Q: What does r2SCAN meta-GGA give for As substituting for Si (site 1 of 5) in Pt8GeSi7 (Pm) (7.14% As)?
A: The N(E) within ~0.4 eV of EF is 0.250 states/eV per atom.

Task: estimate the DFT (PBEsol) result for AuCoNi2Sn4 (P2/m).
Answer: N(E) within ~0.4 eV of EF 0.522 states/eV per atom and enthalpy of mixing ΔH_mix from the P2/m end members AuNi3Sn4 and AuCo3Sn4 -13.15 meV/atom

Q: What does r2SCAN meta-GGA give for a neutral W interstitial in HfWO5 (Pm) (28-atom cell)?
A: The N(E) within ~0.4 eV of EF is 0.279 states/eV per atom.

Task: estimate the RPBE result for neutral interstitial tin in SnSi2Ge3 (P3m1) (24 atoms/cell).
Answer: N(E) within ~0.4 eV of EF 0.271 states/eV per atom

Task: estimate the DFT (PBE) result for a substitutional lead atom in Mo (doped with 6.25% lead).
Answer: N(E) within ~0.4 eV of EF 0.664 states/eV per atom

Q: What does DFT-LDA give for Al substituting for Pt (site 3 of 3) in Co4Pt3Pd (Pmmm) (16.7% Al)?
A: The N(E) within ~0.4 eV of EF is 1.303 states/eV per atom, the spin polarization near EF is -50.17 %, the net μ_spin per cell is 14.72 Bohr magnetons and the largest single-site spin moment (m_max) is 1.609 Bohr magnetons.

Task: estimate the rev-vdW-DF2 result for gold incorporated on the mercury sublattice in HgTl2C2 (P-3m1) (doped with 14.3% gold).
Answer: N(E) within ~0.4 eV of EF 0.511 states/eV per atom

Q: What does DFT (PBEsol) give for Ti3Al5 (Pmmm)?
A: The N(E) within ~0.4 eV of EF is 0.601 states/eV per atom.

Q: What does DFT (PBEsol) give for the neutral nitrogen vacancy in Ta3CN2 (R32) (24 atoms/cell)?
A: The N(E) within ~0.4 eV of EF is 0.412 states/eV per atom.

Q: What does DFT (PBE) give for the neutral tellurium vacancy (site 2 of 3) in Sn4S4SeTe3 (Cm) (24 atoms/cell)?
A: The N(E) within ~0.4 eV of EF is 0.244 states/eV per atom.

Q: What does DFT (PBEsol) give for tantalum incorporated on the iridium sublattice in post-perovskite CaIrO3 (site fraction 1/6)?
A: The N(E) within ~0.4 eV of EF is 0.373 states/eV per atom, the spin polarization near EF is -12.12 % and the largest single-site spin moment (m_max) is 0.347 Bohr magnetons.

Q: What does DFT (PBE) give for molybdenum incorporated on the tantalum sublattice in ZrTaC2 (P4/mmm) (1-in-8 doping, with -1.6% equibiaxial strain parallel to (001))?
A: The N(E) within ~0.4 eV of EF is 0.262 states/eV per atom.

Q: What does DFT-LDA give for zinc incorporated on the silver sublattice in AuAgSb (P4/nmm) (site fraction 1/8)?
A: The N(E) within ~0.4 eV of EF is 0.296 states/eV per atom.

Q: What does DFT (PBE) give for the neutral titanium vacancy in TiNbSi4 (Amm2) (30 atoms/cell)?
A: The N(E) within ~0.4 eV of EF is 0.333 states/eV per atom.

Q: What does DFT (PBE) give for Zn substituting for B (site 4 of 4) in AlB4N4P (R3m) (1 in 16)?
A: The N(E) within ~0.4 eV of EF is 0.071 states/eV per atom.

Q: What does r2SCAN meta-GGA give for a neutral tantalum antisite on the tungsten site in TaW2 (Fmmm) (36 atoms/cell)?
A: The N(E) within ~0.4 eV of EF is 0.497 states/eV per atom.